Computed values

| formula | system | theory | remark | distance of the Be atom from the lattice site, charge +2 [Å] |
|---|---|---|---|---|
| α-quartz O<sub>2</sub>Si | point defect Be<sub>Si</sub> | hybrid DFT (HSE06) | this charge state isn't settled | 0.93 |